{"formula": "polar orthorhombic Hf0.5Zr0.5O2 (Pca2₁) with C on 1.56% of anion sites, charge-compensated by vacancies on 1.56% of O sites", "case": "stress-free, one quasi-random Hf16Zr16CO62 cell, uniform polarization reversal with the polar and spacer layers swapping roles", "xc": "PBEsol", "remark": "not checked against measurements", "switching barrier [meV per formula unit]": 44.7, "energy of the reversed state relative to the start, with the dopants left in place [meV per formula unit]": 16.4, "spontaneous polarization (half the charge switched along c) [μC/cm²]": 49.6}
{"formula": "alpha-quartz SiO2", "sg": "P3221", "case": "Re on Si's site, charge +2, spin 1/2, about C2 symmetry", "xc": "HSE06", "net spin on all the O atoms [electrons]": 0.33, "net spin on all the Re atoms [electrons]": 0.66, "net spin on all the Si atoms [electrons]": 0.01}
{"formula": "short-circuited NiSi2(111)/Ga0.67Sc0.33N(0001)/NiSi2(111) capacitor with a wurtzite film and Si-terminated electrodes", "case": "8 cation planes thick, ordered alloy with zigzag chains of the rarer cation, fluorite-type NiSi2 strained to fit the film, abrupt single-domain model", "xc": "RPBE on r2SCAN+rVV10 geometries", "remark": "the same calculation in HSE06 missed its lab check", "electron barrier (interface that the polarization points away from) [eV]": 1.63, "electron barrier (interface that the polarization points toward) [eV]": 1.56, "hole barrier (interface that the polarization points away from) [eV]": 1.55, "hole barrier (interface that the polarization points toward) [eV]": 1.62}
{"formula": "monoclinic zirconium(IV) oxide", "case": "substitutional Ba on the Zr site (BaZr), charge -1, spin 1/2, about C1 symmetry, nucleus: Zr with 7 O at 1.99 to 2.36 Å, 2.29 Å from the atom with the most spin", "xc": "HSE06", "remark": "this charge is never the stable one", "quadrupole coupling eQVzz/h of ⁹¹Zr [MHz]": -45.2, "field-gradient asymmetry η": 0.12, "net spin on the atom (in its Voronoi cell) [electrons]": -0.014, "net s spin on the atom (in its PAW sphere) [electrons]": -0.003, "net p spin on the atom (in its PAW sphere) [electrons]": -0.001, "net d spin on the atom (in its PAW sphere) [electrons]": -0.010}
{"formula": "HfZrO4 (hafnium zirconate)", "sg": "Pc", "case": "substitutional Ag on the Hf site (AgHf), polar orthorhombic phase, Hf and Zr in alternate (001) planes, charge 0, spin 1/2, about C1 symmetry, nucleus: Zr with 7 O at 2.02 to 2.27 Å, 2.1 Å from the atom with the most spin", "xc": "DD-PBE0 on HSE06 geometries", "remark": "not checked against measurements; the sign means little, as η is near 1", "quadrupole coupling eQVzz/h of ⁹¹Zr [MHz]": -29.3}
{"formula": "a-InGaZnO (In:Ga:Zn = 2:1:1)", "case": "O atom (bonded to 1 In and 2 Ga; to 1 In, 2 Ga and 1 Zn without the defect; 2.08 Å from the defect) at an O vacancy (charge 0; the missing O was bonded to 2 In, 1 Ga and 1 Zn; nearest metals Ga at 2.2 Å, Zn at 2.2 Å, In at 2.3 Å, In at 2.6 Å and In at 3.0 Å)", "xc": "r2SCAN", "remark": "not checked against measurements; a learned potential made the glass; includes a lasting rearrangement of the glass; with the core hole its sign may differ", "initial-state O 1s binding-energy shift (relative to its element's mean in the defect-free film) [eV]": 0.58, "initial-state O 1s binding-energy shift (relative to the same atom without the defect) [eV]": 0.79}
{"formula": "TaSi2 (tantalum disilicide)", "sg": "P6_222", "case": "interstitial Cl diffusion", "xc": "PBEsol on rescaled r2SCAN geometries", "remark": "not checked against measurements", "migration barrier for diffusion within the (001) plane (without zero-point energy) [eV]": 0.90, "migration barrier for diffusion within the (001) plane (with zero-point energy from r2SCAN) [eV]": 0.89}
{"formula": "monoclinic hafnium(IV) oxide", "case": "interstitial Li atom adjacent to substitutional Sn on the Hf site (Li_i–Sn_Hf), charge 0, spin 1/2, about C1 symmetry, nucleus: Sn with 6 O at 2.05 to 2.45 Å and 1 Li at 2.40 Å, part of the defect and with the most spin", "xc": "HSE06", "remark": "this charge is never the stable one", "net spin on the atom (in its Voronoi cell) [electrons]": 0.394, "net s spin on the atom (in its PAW sphere) [electrons]": 0.498, "net p spin on the atom (in its PAW sphere) [electrons]": 0.058, "net d spin on the atom (in its PAW sphere) [electrons]": -0.003, "net f spin on the atom (in its PAW sphere) [electrons]": 0.001}